Computed values

- RbTaO$_{3}$ (rubidium tantalum oxide) (R$\bar{3}$, No. 148): MACE-MPA-0 (machine-learned potential) (remark: without LO-TO splitting) highest Γ-point phonon frequency 753 cm^-1
- CsCl-type LiPd: DFT-LDA density of states N(E) averaged over approximately E$_{F}$ ± 0.2 eV 0.349 states/eV per atom, average Fermi velocity 7.780 10⁵ m/s